DFT results

[PBEsol] CaMo2O4 (space group Imma), V substituting for Mo, 1 in 8 (remark: doubtful: the cell isn't fully relaxed): energy of substitution = -1.89 eV
[rev-vdW-DF2] ZrTeS4 (space group Pmn21), point defect P(S) (site 1 of 4), 1/16 substitution: energy of substitution = 2.34 eV
[r²SCAN] La2MoO6 (space group I41/acd), Na substituting for Mo, 1 in 4: energy of substitution = 11.86 eV
[MACE-MPA-0 (machine-learned potential)] TaMoCo3Al7 (space group P1), point defect Si(Al) (next to 10 Al, 1 Mo and 1 Ta), 1/21 substitution: energy of substitution = 0.23 eV